Calculated properties

compound & space group & functional & remark & highest optical phonon frequency at Γ [cm⁻¹] \\
\hline
In₂SbSe & R3̄m & PET-OMat-S (machine-learned potential) & without LO-TO splitting & 113 \\
Sc₂Te & P6₃mc & SevenNet-l3i5 (machine-learned potential) & without LO-TO splitting & 214 \\